crystal & method & remark & index of refraction at 1550 nm \\
\hline
a-In$_{0.08}$As$_{0.2}$Te$_{0.26}$Se$_{0.46}$ & r2SCAN with HSE06's shift & a learned potential made the glass & 3.079 \\
a-Sb–S (40 at.% Sb and 60 at.% S) & r2SCAN with HSE06's shift & a learned potential made the glass & 2.716 \\
amorphous Ge22As20Se58 & r2SCAN with HSE06's shift & a learned potential made the glass & 2.616 \\
a-Sb–Te–Se (60 at.% Sb, 10 at.% Te and 30 at.% Se) & r2SCAN with HSE06's shift & a learned potential made the glass & 5.040 \\
amorphous Ge32Sb15Se28Te25 & r2SCAN with HSE06's shift & a learned potential made the glass & 4.344 \\
a-As$_{0.15}$Se$_{0.85}$ & r2SCAN with HSE06's shift & a learned potential made the glass & 2.782 \\
a-Si$_{0.21}$Te$_{0.79}$ & r2SCAN with HSE06's shift & a learned potential made the glass & 3.584 \\
a-Sn$_{0.11}$Ge$_{0.12}$Te$_{0.39}$Se$_{0.38}$ & r2SCAN with HSE06's shift & a learned potential made the glass & 3.633 \\
amorphous Ge37As28Se30Te5 & r2SCAN with HSE06's shift & a learned potential made the glass & 3.895 \\
a-Ge$_{0.3}$As$_{0.29}$Se$_{0.41}$ & r2SCAN with HSE06's shift & a learned potential made the glass & 3.107 \\
a-Sb$_{0.08}$Te$_{0.64}$Se$_{0.28}$ & r2SCAN with HSE06's shift & a learned potential made the glass & 4.341 \\
a-In$_{0.12}$Ge$_{0.3}$S$_{0.58}$ & r2SCAN with HSE06's shift & a learned potential made the glass & 2.577 \\